First-principles data

Compound & Space group & Case & Method & Remark & Result \\
\hline
(0001)-oriented hexagonal La$_2$O$_3$ with a hydroxylated surface carrying 10.0 OH sites per nm² & - & O atom (in C6H17HfN2O; bonded to H and Hf, and to La of the surface; accepting an H bond from O) of the adsorbed product of the step O-Hf(NEtMe)3* + H2O → O-Hf(NEtMe)2(OH)* + HNEtMe (earlier: Hf(NEtMe)4 binds at O-H and loses NEtMe as HNEtMe), surface coverage 0.83 nm⁻² & PBEsol ΔSCF on r2SCAN+rVV10 geometries & its lab check passed, but had no case like this; one of several forms of this termination; the surface is metastable, as it has a lower form; the substrate's O line converged slowly; the product may have lower forms; a little less sure, as it converged slowly & O 1s CLS relative to the substrate component 2.54 eV \\
reaction Hf(N(CH3)2)3N* + H* → Hf(N(CH3)2)2N* + HN(CH3)2* on Hf/N-terminated HfN(100) & - & - & harmonic transition-state theory on RPBE//rev-vdW-DF2 & a much lower path may exist & log10 of the forward rate constant in s⁻¹ at 200 °C, per site at unit coverages -11.8; log10 of the forward rate constant in s⁻¹ at 300 °C, per site at unit coverages -7.5; log10 of the forward rate constant in s⁻¹ at 400 °C, per site at unit coverages -4.5; lg(k$_{rev}$/s⁻¹) at 300 °C, site-normalised, unit coverages 3.7 \\
otherwise Cl-covered Ge(001)-2×1 & - & reaction BCl3(g) → BCl2* + Cl* (dissociative adsorption) at the two atoms of one dimer (bare Ge and bare Ge), 2.56 nm² cell & r2SCAN+rVV10 & - & zero-point energy correction to the activation energy from the adsorbed state -0.01 eV; zero-point energy correction to the transition-state energy relative to the separated reactants 0.00 eV; ΔZPE_ads before reaction 0.02 eV; ZPE(product) − ZPE(separated reactants) 0.02 eV \\
a-Hf$_2$Si$_2$O$_5$N$_2$ & - & reaction Si-O + NH3 → Si-NH2 + H-O of one molecule with one Si-O bond, at one representative 1.6 Å bond, attacked Si coordinated to 2 O and 2 N, leaving O coordinated to 1 Si and 2 Hf at 94° and 154° to that bond & PBE0-D3(BJ) on r2SCAN+rVV10 geometries & a learned potential made the glass; the highest of 3 saddles; a higher saddle may lie on the way & calculated gamma-point energy gap of the simulation cell at the TS geometry 5.19 eV \\
Si(100)-(2×1), with one H on each dimer atom & - & reaction Si-H* + In(acac)3 → Si-In(acac)2* + Hacac (ligand exchange on a hydrogen-ended surface), 1.18 nm² cell & r2SCAN+rVV10 & crowded by its periodic images & zero-point energy correction to the activation barrier from the adsorbed state -0.09 eV; zero-point energy correction to the transition-state energy relative to the separated reactants -0.09 eV \\
amorphous In-Ga-Zn-O (In:Ga:Zn = 3:2:1) & - & O atom (bonded to 4 In and 1 Zn at 2.20 to 2.40 Å), melt-quench model no. 3, without defects & HSE06 on r2SCAN geometries & such values missed their lab check; a learned potential made the glass & NQCC C_Q for ¹⁷O -1.78 MHz \\
C/V(110) (single adatom) & - & - & RPBE & not checked against measurements; the program warned about an electronic state; the slab's magnetism may be an artefact & adsorption energy relative to the free atom (negative = bound) -8.271 eV \\
amorphous In-Ga-Zn-O (In:Ga:Zn = 1:3:2) & - & O atom (bonded to 1 In, 1 Ga and 1 Zn; 3.07 Å from the defect) at an O vacancy holding one H (charge +1; as H on metal; the missing O was bonded to 2 In and 1 Ga; nearest metals In at 1.9 Å, In at 2.1 Å, Ga at 2.8 Å, Zn at 3.3 Å and Ga at 3.4 Å) & HSE06 on r2SCAN geometries & such values missed their lab check; a learned potential made the glass & NQCC C_Q for ¹⁷O -4.26 MHz \\
monoclinic HfO2 & P21/c & S on O's site next to a vacancy of O, in its lowest form at each charge & DD-r2SCAN & the supercell may bias an open shell's anisotropy; not checked against measurements & strain derivative of the defect formation energy, dE_f/dε, for biaxial tension in the (001) plane, q = +1, E$_F$ at the VBM -200 meV/%; formation energy strain slope, uniaxial tension ∥ [100], q = +1, E$_F$ − E$_{VBM}$ = 0 -11 meV/% \\
reaction SiHC(CH3)(NCH3)2* → Me-amd* + SiH* on Co(0001) & - & Me-amd: N,N'-dimethylacetamidinate & RPBE//rev-vdW-DF2 & the saddle has no imaginary mode on a rigid slab & activation energy from the adsorbed reactant 0.15 eV \\
surface reaction AlF$_3$_ads → AlF$_2$_ads + F_ads on single-crystal Pt(111) & - & - & optB88-vdW//rev-vdW-DF2 & the same calculation in rev-vdW-DF2 missed its lab check & activation energy from the adsorbed reactant 1.27 eV; E$_{TS}$ − E(gas-phase reactant) 0.20 eV \\
amorphous In-Ga-Zn-O (In:Ga:Zn = 1:1:2) & - & O atom (bonded to 1 In, 1 Ga and 1 Zn; 3.08 Å from the defect) at interstitial H (charge -1; as a hydroxyl; nearest metals Zn at 2.4 Å, Zn at 2.4 Å, Zn at 2.5 Å, Zn at 2.8 Å and In at 2.9 Å) & HSE06 on r2SCAN geometries & such values missed their lab check; a learned potential made the glass; it may ionize in a larger cell; metals trap two of the electrons, and in HSE06 such forms are almost never as stable as charge +1; includes a lasting rearrangement of the glass & NQCC C_Q for ¹⁷O 5.25 MHz \\
gaseous MoH(EtCp)2Cl & - & - & ωB97X-D3(BJ) & - & dipole moment 4.72 D \\
rhombohedral YOF & R-3m & Ba on Y's site, in the growth that favours it most, with chemical potentials relative to the elements of -5.53 eV for Ba and -8.04 eV for Y & r2SCAN with HSE06 band edges & not checked against measurements & formation energy at the VBM for charge state +1 1.86 eV; formation energy at the VBM for charge state -1 4.37 eV; defect formation energy at mid-gap 1.05 eV \\
amorphous Ga-Zn oxide (Ga:Zn = 1:2) & - & O atom (bonded to 1 Ga and 3 Zn; 3.13 Å from the defect) at an O vacancy holding one H (charge -1; as H on metal; the missing O was bonded to 1 Ga and 3 Zn; nearest metals Zn at 1.7 Å, Ga at 1.9 Å, Zn at 1.9 Å, Zn at 2.0 Å and Zn at 3.5 Å) & HSE06 on r2SCAN geometries & such values missed their lab check; a learned potential made the glass; it may ionize in a larger cell; metals trap two of the electrons, and in HSE06 such forms are almost never as stable as charge +1 & NQCC C_Q for ¹⁷O -2.72 MHz \\
intermediate in the aqueous cleavage of the Si-B bond of SiH2(OH)-BH3⁻ (a cluster model of boron-doped silicon) by NH2O⁻ & - & 3 further explicit waters, etchant at 1 mol/L, direct path with no adduct; at this point: with the bond whole & B3LYP-D4/C-PCM & continuum solvation is poor at so high a charge & distance between the central Si and the leaving B 2.466 Å \\